Computed values

[GGA-PBEsol] Pd21Mn11 (space group #123): enthalpy of formation = -0.18 eV/atom
[r2SCAN+rVV10] GaZnAgTe3 (space group #8): enthalpy of formation = -0.36 eV/atom
[r²SCAN] CdAgCe (space group #194): enthalpy of formation = -0.31 eV/atom
[r²SCAN] Ni4Mg2C (space group #227): enthalpy of formation = 0.17 eV/atom
[r2SCANh] Zn16Ag8B8O31Se (space group #8): enthalpy of formation = -1.60 eV/atom
[r²SCAN] SnHgCu2Se2S2 (space group #5): enthalpy of formation = -0.36 eV/atom
[r²SCAN] SrNb2O6 (space group P21/c): enthalpy of formation = -3.13 eV/atom
[r²SCAN] HgAg2O2 (space group #96): enthalpy of formation = -0.27 eV/atom
[r²SCAN] hexagonal ZnSe: enthalpy of formation = -0.85 eV/atom; vs experiment: ZnSe (F-43m): formation enthalpy = -0.8447 eV/atom (298 K)
[r²SCAN] In2Ca3O6 (space group #26): enthalpy of formation = -2.58 eV/atom
[HSE06+D3] Mg2TeI2 (space group #166): enthalpy of formation = -1.13 eV/atom
[HSEsol] Y3Cu4W8O32As (space group #5): enthalpy of formation = -2.17 eV/atom
[r²SCAN] ZnPt2Ba6 (space group #162): enthalpy of formation = -0.51 eV/atom
[r²SCAN] NdIr3 (space group R-3m): enthalpy of formation = -0.58 eV/atom
[r²SCAN] YHf4N (space group C2/c): enthalpy of formation = -0.61 eV/atom
[r²SCAN] Cu9Ni2La3 (space group #71): enthalpy of formation = -0.14 eV/atom
[r²SCAN] YThMn4Ge4 (space group P4/mmm): enthalpy of formation = -0.59 eV/atom
[r2SCAN+D4] chalcopyrite ZnSiAs2 (space group #122): enthalpy of formation = -0.28 eV/atom; vs experiment: formation enthalpy = -92.9 kJ/mol
[HSEsol] Be15Hg16CaTe32 (space group #82): enthalpy of formation = -0.39 eV/atom
[r²SCAN] Pt3O4 (space group Pm-3n): enthalpy of formation = -0.57 eV/atom; vs experiment: Pt3O4 (phase not stated): formation enthalpy = -39 kcal/mol (298 K)
[HSE] Cd2GeSe4 (space group #121): enthalpy of formation = -0.57 eV/atom
[r²SCAN] Ta2WGa2 (space group P4/mbm): enthalpy of formation = -0.22 eV/atom
[r2SCAN+rVV10] Sc5GeAs2 (space group #62): enthalpy of formation = -1.13 eV/atom
[r²SCAN] YTa3N6 (space group P21/m): enthalpy of formation = -1.30 eV/atom